cubic YRhTe (space group No. 216) | HSE06 | calculated direct gap E_g,dir 0.879 eV
monoclinic InAl₄PAs₄ (space group No. 8) | HSE06 | E_form -0.58 eV/atom
hexagonal Sc₃CuAl₃Ge₂ (space group No. 189) | PET-OMAD-S (machine-learned potential) | arithmetic mean of the Voigt and Reuss shear moduli 51.26 GPa | VRH Young's modulus 130.1 GPa | stiffness matrix element C11 146.1 GPa | stiffness matrix element C12 77.64 GPa | stiffness matrix element C13 56.12 GPa | stiffness matrix element C33 174.2 GPa
rhombohedral InGa₃Al₃As₇ (space group No. 160) | PET-OMAD-S (machine-learned potential) | average volume per atom 23.6 Å³/atom